[RPBE] AlAgTe2 (R-3m): electronic density of states near the Fermi level (within about 0.4 eV) = 0.306 states/eV per atom
[DFT (PBEsol)] C49 TiSi2 (Cmcm), (001) surface, 9.0 Å film: electronic density of states near the Fermi level (within about 0.2 eV) = 0.367 states/eV per atom
[DFT-LDA] CoPtGeSi (P21), (100) surface, 14.3 Å film: calculated energy gap = 0.00 eV
[MACE-MPA-0 (machine-learned potential)] (010) Ag2W3 surface (Fmmm), 4.4 Å thick: specific surface energy = 1.82 J/m^2
[DFT-LDA] (001) rock-salt PbSe surface, 9.2 Å thick: calculated energy gap = 0.66 eV [experiment: bulk PbSe (rocksalt, Fm-3m): band gap = 0.26 eV (direct)]
[DFT (PBEsol)] (010) GaAl2Li3O6 surface (C2/m), 12.8 Å thick: specific surface energy = 2.09 J/m^2
[r2SCAN meta-GGA] (010) SnCuAg2 surface (Pm), 11.5 Å thick: electronic density of states near the Fermi level (within about 0.2 eV) = 0.318 states/eV per atom
[WC] NbTaS4 (P2/m): calculated energy gap = 0.00 eV